Simulation summary

| Compound | Symmetry | Case | Theory | Remark | Result | experiment |
|---|---|---|---|---|---|---|
| WMoTe4 | Pmma | - | WC | doubtful | effective mass of electrons 0.45 m₀ | - |
| niobium hemicarbide | - | (10-10) thin film, roughly 11 angstroms thick | PBE | - | density of states within about 0.2 eV of the Fermi energy 0.694 states/eV per atom | - |
| 4H-metallic silver(0001) surface | P63/mmc | film thickness 7.0 Å | PW91 | - | surface energy σ 0.93 J/m^2 | Ag (Fm-3m): mean surface energy 1.13 J/m² (solid-vapor interface) |
| PtPdSi2 | P21/m | - | PBEsol | without LO-TO splitting | top zone-centre optical mode 394 cm^-1 | - |
| Sn3SiS8 | - | Bi_{Sn} (site 2 of 2) in a sheet, 1 in every 6 substituted | r2SCAN+D3(BJ) | - | work function Φ 6.42 eV | - |
| Bi2ScFeO6 | R3 | - | PBEsol | - | cell volume per atom 12.9 Å³/atom | - |
| yttrium monoaluminate | R32 | Ti_{Y}, doped with 25% titanium | SCAN | - | total magnetization of the cell 1 Bohr magnetons; maximum site-projected spin moment 0.726 Bohr magnetons | - |
| InGa3Te2Se2 | P3m1 | - | HSE06 | - | calculated maximum gap around the Fermi energy 1.175 eV; calculated energy gap between occupied and unoccupied states 1.175 eV | - |